First-principles data

## ordered Hf0.5Ti0.5N (Pmmn)
PET-OMAD-S (machine-learned potential) results
Voigt–Reuss–Hill shear modulus: 151.9 GPa
Young's modulus (Voigt–Reuss–Hill average): 381.9 GPa
VRH Poisson's ratio: 0.257
vL (polycrystal): 6.770 km/s
transverse sound velocity vt of the polycrystalline aggregate: 3.871 km/s
ΘD (elastic): 586.3 K